An O atom (bonded to 1 In, 1 Ga and 2 Zn; 3.15 Å from the defect) at an O vacancy holding one H (charge -1; as H on metal; the missing O was bonded to 1 In, 1 Ga and 1 Zn; nearest metals Zn at 1.9 Å, In at 2.2 Å, Ga at 2.4 Å, Ga at 3.0 Å and Ga at 3.4 Å) in amorphous InGaZnO_x (In/Ga/Zn molar ratio 2/1/1) was studied in r2SCAN (remark: such values missed their lab check; a learned potential made the glass; metals trap two of the electrons, and in HSE06 such forms are almost never as stable as charge +1; includes a lasting rearrangement of the glass), where its nuclear quadrupole coupling constant C_Q of ¹⁷O equals -2.56 MHz and its asymmetry parameter η of the electric field gradient tensor equals 0.70.

an extra Ru atom in amorphous Ga2O3 (mean over cells' lowest sites) was studied in HSE06 on r2SCAN geometries (remark: not checked against measurements; a learned potential made the glass; charge or spin leaves the guest in some cells; an electronic state is unsure; a charge between them is left out, as it didn't stay on the guest), where its transition level ε(1-/1+) measured from the VBM equals 3.71 eV.

Si-site As in ZrSiO4 (I41/amd) (using elemental reference phases for the atomic chemical potentials) was studied in r2SCAN with HSE06 band edges (remark: not checked against measurements), where its defect formation energy at mid-gap equals 5.77 eV and its thermodynamically stable charge state at EF = E_VBM + Eg/2 equals 1 e.

MeSH adsorbed on bare β-Mo2N(001) (associative (non-dissociative) adsorption at 0.69 nm⁻²) was studied in r2SCAN+rVV10 (remark: the surface is metastable, as it has a lower form; at best metastable, as a reacted form is lower in r2SCAN+rVV10), where its total Bader charge summed over the adsorbate atoms, net of nuclear charge equals -0.04 e and its ΔΦ equals -0.39 eV.

Within r2SCAN+rVV10, missing O atom near the interface of amorphous SiO2 with amorphous InGaZnO4, atomistic model 2 (5.4 Å into the amorphous SiO2 from interface 1, total charge 0, reaction: Si-Si + H2 → Si-H + H-Si) (remark: one path at one site in one model; may include a change elsewhere in the stack; not checked against measurements) is found to have a forward barrier height of 2.12 eV, an activation energy for the reverse reaction, Ea,r of 2.55 eV and a ΔE_rxn of -0.43 eV.

Within rev-vdW-DF2, CH2CH(CH)O/Ir(111) (remark: this method missed its lab check) is found to have an E_form (ref. CH4(g), H2O(g), H2(g)) of 3.43 eV.

BH2F/Mo(110) was studied in rev-vdW-DF2 (remark: this method missed its lab check on binding energies), where its harmonic Gibbs free energy of adsorption at 10 Pa and 200 °C equals -0.83 eV, its harmonic Gibbs free energy of adsorption at 10 Pa and 300 °C equals -0.57 eV and its harmonic Gibbs free energy of adsorption at 10 Pa and 400 °C equals -0.32 eV.

Within PBEsol ΔSCF on r2SCAN geometries, an O atom (bonded to 2 Al at 1.70 to 1.85 Å and 1 Mg at 1.98 Å; bonded to the added Mg; 3.3 Å into the amorphous Al2O3 from the electrode's outer plane) at Mg on Al's site (2.5 Å into the amorphous Al2O3 from the electrode's outer plane) in a stack of Mo(110)/a-Al2O3/Mo(110) stack with 6.2 extra O atoms per nm² (remark: atoms' shifts narrowly missed their lab check; one small model of the interface; the stack has a lower, rebuilt form; the shift's zero is unsure by a few tenths of an eV) is found to have an O 1s CLS vs. the mean BE 3–5.5 Å from the metal in defect-free a-Al2O3 of -1.33 eV, an initial-state contribution to the O 1s core-level shift relative to the average line 3 to 5.5 Å from the metal in defect-free amorphous Al2O3 of -1.28 eV and an O 1s ΔBE, final-state part (ref. mean line 3–5.5 Å from the metal in defect-free a-Al2O3) of -0.05 eV.

gaseous Rh(NH2)3⁺ (doublet, cation of: triamidorhodium) was studied in ωB97X-D3(BJ), where its zero-point vibrational energy (ZPVE) equals 2.149 eV.

a free-standing HfO2 slab (parent phase: tetragonal P42/nmc, orientation: (100), cation layers: 8) (planes indexed in a 3.6 Å × 3.6 Å × 5.2 Å cell, 3 O → 2 N exchanges at a coverage of 1 per 37 Å² cell on each face) was studied in r2SCAN+rVV10 (remark: not checked against measurements; it may have no barrier to the lower form; only metastable), where its longitudinal surface stress along the 5.16 Å edge of the surface cell (negative if compressive) equals -2.27 N/m, its surface stress perpendicular to the 5.16 Å cell edge (tensile positive) equals 4.37 N/m and its magnitude of the surface shear stress along the 5.16 Å cell edge equals 0.07 N/m.

Ru on W's site in free-standing monolayer 2H-WS2 was studied in HSE06 (remark: such sites, shapes and spins missed their lab check), where its total spin moment, charge state 0 equals 0.0 μB, its nearest-neighbour Ru–S distance in charge state 0 equals 2.31 Å, its Bader (QTAIM) charge of the Ru atom, q = 0 equals 0.54 e, its total spin moment, charge state -1 equals 1 μB, its nearest-neighbour Ru–S distance in charge state -1 equals 2.33 Å and its Bader (QTAIM) charge of the Ru atom, q = -1 equals 0.59 e.

NHCH2CH2N(a) → NCH2CH2N(a) + H(a) on NiAl(110)-Al/Ni was studied in rev-vdW-DF2, where its TS N···H distance (bond cleavage) equals 1.42 Å, its ν‡ (magnitude of the imaginary frequency, fixed slab) equals 1250 cm-1, its net QTAIM charge on the adsorbate in the transition state equals -2.42 e and its ΔZPE‡ (forward) equals -0.21 eV.

Within LAK on r2SCAN geometries, a Zn atom (neighbours O at 1.81, 1.86 and 2.03 Å; nearest metal Zn at 2.76 Å; 4.17 Å from the defect) at an O vacancy (charge +1; the missing O was bonded to 4 Zn; nearest metals Zn at 1.8 Å, Zn at 1.9 Å, Zn at 2.0 Å, Zn at 2.4 Å and Zn at 3.1 Å) in gallium zinc oxide (amorphous, 1 Ga per 5 Zn) (remark: not checked against measurements; a learned potential made the glass; the isotropic part lacks core polarization; this form is never the stable one in HSE06) is found to have an isotropic ⁶⁷Zn hyperfine coupling constant of 20.9 MHz, a ⁶⁷Zn hyperfine tensor eigenvalue closest to zero of 20.4 MHz, an intermediate-magnitude principal component of the zinc-67 hyperfine interaction of 20.6 MHz and a largest-magnitude principal component of the zinc-67 hyperfine interaction of 21.5 MHz.

A C atom (in a molecule with no bond to the surface; bonded to H and 2 O) of intact adsorbed HCOOH on α-cristobalite SiO2(101) with OSiMe3 and OH coverages of 2.4 and 2.4 nm⁻² (adsorption density 0.61 nm⁻²) was studied in HSE06 ΔSCF on r2SCAN+rVV10 geometries (remark: not checked against measurements; one of several forms of this termination; at best metastable, as a reacted form is lower; less sure, as electrons probably drifted into a level that the hole pulls down), where its C 1s XPS chemical shift with respect to C bound to H and 2 O in gas-phase HCOOH equals -1.30 eV.

Within ωB97M-V/SMD//B3LYP-D4, the third activated complex of the reaction in which HCl splits the indium–antimony bond of InCl2(H2O)-SbH2 (a cluster mimicking InSb) in aqueous solution (3 further explicit waters, etchant at 1 mol/L, its parts already together, a path on which the metal first binds the new group; at this point: In-Sb breaks) is found to have a Wiberg index of the scissile In–Sb bond to the leaving group of 0.10, a charge of the central In in Knizia's intrinsic atomic orbital scheme of 1.19 e and a q_IAO(leaving Sb) of 0.36 e.

Within harmonic transition-state theory on r2SCAN+rVV10//rev-vdW-DF2, *CH3CHCHCH2 → *CH2CHCHCH2 + *H over Ru(0001) (remark: the same calculation in rev-vdW-DF2 missed its lab check on barriers) is found to have a log10 of the forward rate constant in s⁻¹ at 200 °C of 11.8, a log10 of the forward rate constant in s⁻¹ at 300 °C of 11.9, a log10 of the forward rate constant in s⁻¹ at 400 °C of 12.0 and a log₁₀(k_−1/s⁻¹), reverse step, per site with θ = 1 for each reacting adsorbate, T = 300 °C of 6.4.